crystal	system	functional	remark	E_vac − E_VBM [eV]
CaPb2Br6	Te_Br center (next to 3 Pb) in a sheet, 1 in 18	DFT (PBEsol)	doubtful	6.37